DFT results

Task: estimate the DFT-PBE result for a 2D slab of Sb$_2$SeTe$_2$ (in-plane ε$_{xx}$ = ε$_{yy}$ = -1%) (remark: doubtful).
Answer: valence band maximum below the vacuum level 5.46 eV

Task: estimate the SCAN result for a 2D slab of Bi$_2$PbSe$_4$ (uniaxial strain of +3% in the sheet plane, transverse to the shortest primitive vector, no Poisson relaxation).
Answer: valence band maximum below the vacuum level 6.14 eV

Q: What does DFT (LDA) give for a sheet of GeS?
A: The valence band maximum below the vacuum level is 4.74 eV.

Q: What does DFT-PBEsol give for a 2D slab of MnPbCl$_2$I$_2$ (in-plane ε$_{xx}$ = ε$_{yy}$ = +1.2%)?
A: The valence band maximum below the vacuum level is 5.91 eV.

Q: What does PBE+D3 give for a 2D slab of ordered GaSe$_{0.5}$S$_{0.5}$ (in-plane ε$_{xx}$ = ε$_{yy}$ = +4%) (remark: doubtful)?
A: The valence band maximum below the vacuum level is 5.63 eV.

Q: What does DFT-PBE give for a sheet of Hg2WO4?
A: The valence band maximum below the vacuum level is 6.32 eV.

Q: What does DFT-PBEsol give for a 2D slab of ordered PtS$_{0.5}$Se$_{1.5}$ (in-plane ε$_{xx}$ = ε$_{yy}$ = +1.2%) (remark: doubtful)?
A: The valence band maximum below the vacuum level is 5.93 eV.

Q: What does DFT-PBE give for a 2D slab of tin monosulfide (SnS)?
A: The valence band maximum below the vacuum level is 4.44 eV.

Q: What does DFT-PBEsol give for a 2D slab of WSeTe (uniaxial Δa/a$_0$ = +1% at fixed transverse dimensions, with a the shortest lattice vector)?
A: The valence band maximum below the vacuum level is 4.87 eV.

Q: What does DFT-PBE give for a 2D slab of MoSeTe (in-plane ε$_{xx}$ = ε$_{yy}$ = +1%) (remark: doubtful)?
A: The valence band maximum below the vacuum level is 5.54 eV.

Task: estimate the revPBE result for a 2D slab of ordered SnSe$_{0.5}$S$_{1.5}$ (in-plane ε$_{xx}$ = ε$_{yy}$ = +3%).
Answer: valence band maximum below the vacuum level 6.65 eV

Q: What does HSE06@PBE give for a sheet of WMoSe3Te (+1.5% uniaxial strain in its plane, at right angles to a shortest lattice vector, other dimensions held) (remark: doubtful)?
A: The valence band maximum below the vacuum level is 5.43 eV.